DFT results

When NiFe (110) [P4/nmm] (t_film = 7.0 Å) is calculated with PBE, the density of states within about 0.2 eV of the Fermi energy is 1.093 states/eV per atom, the spin polarisation of the electronic states near the Fermi level is -62.40 % and the maximum atom-resolved spin moment is 2.889 μB.

We ran PBE on the (10-10) surface of TiMoN2 [P-3m1] (12.3 Å film) and found that its density of states within about 0.2 eV of the Fermi energy is 0.377 states/eV per atom.

We ran PBE on the (100) surface of GeSi2C2Sn [I-4m2] (5.3 Å film) and found that its density of states within about 0.2 eV of the Fermi energy is 0.488 states/eV per atom.

When titanium(II) sulfide (11-20) [P-6m2] (t_film = 4.9 Å) is calculated with LDA, the density of states within about 0.2 eV of the Fermi energy is 1.032 states/eV per atom.

When SrCu2Ga (11-20) [R-3m] (t_film = 4.2 Å) is calculated with PBE+D3(BJ), the density of states within about 0.2 eV of the Fermi energy is 0.847 states/eV per atom.

We ran rSCAN on LaCu2Si2 [I4/mmm] and found that its density of states within about 0.2 eV of the Fermi energy is 0.267 states/eV per atom.

When EuCo2As2 (101) [I4/mmm] (t_film = 7.4 Å) is calculated with PBEsol (remark: doubtful), the density of states within about 0.2 eV of the Fermi energy is 1.134 states/eV per atom and the spin polarisation of the electronic states near the Fermi level is 57.70 %.

We ran PBEsol on corundum-type Ti2O3 [R-3c] (remark: doubtful) and found that its density of states within about 0.2 eV of the Fermi energy is 0.404 states/eV per atom.